DFT results

Task: estimate the DFT (PBEsol) result for a single B adatom on W(211) (remark: the same calculation in r2SCAN+rVV10 missed its lab check on barriers; the saddle lies beneath the surface).
Answer: hopping diffusion barrier along the second easiest direction 1.563 eV

Q: What does r2SCAN+rVV10 give for an isolated H adatom on the bare RuO₂(110) surface (remark: this method missed its lab check on barriers; the slab's magnetism may be an artefact)?
A: The hopping diffusion barrier along the second easiest direction is 2.307 eV.